Simulation summary

NiHPO4·3H2O (space group P1, No. 1)
functional: r2SCAN+U+rVV10
theoretical density: 2.78 g/cm^3

rubidium tetrafluoroaurate (RbAuF4) (space group I4/mcm, No. 140)
functional: r²SCAN
r2SCAN-calculated ε_inf: 2.24

intermetallic LaIr2Ga3 (space group P6/mmm, No. 191)
functional: r²SCAN
formation energy from the elements: -0.63 eV atom⁻¹

orthorhombic copper germanate (space group Pmma, No. 51)
functional: r2SCAN+rVV10
maximum atomic magnetic moment μ_max: 0.69 μ_B
spontaneous magnetization: 0.00 T
energy of the lowest non-ferromagnetic order relative to the ferromagnetic state: -24 meV per magnetic atom